harmonic transition-state theory on rev-vdW-DF2 run on dissociation of adsorbed SiH2I2 into adsorbed SiHI2 and H on the Si-terminated C54-TiSi2(111) surface precovered with 10.3 CH3/nm², cell cross-section 1.36 nm^2 (remark: this method missed its lab check on clean surfaces' barriers; the layer has a lower arrangement that the search missed; the surface itself rearranges; counts from the reactant's rearranged layer; may include a further rebuilding of the surface; the barrier may be too low, as DFT didn't follow the whole path) finished: log10 γ (reaction probability per gas-phase collision with the surface, no blocking by the layer, 300 °C) = -12.8